DFT results

Task: estimate the r²SCAN+rVV10 result for BePo (P63mc, No. 186).
Answer: V/N 25.0 Å^3/atom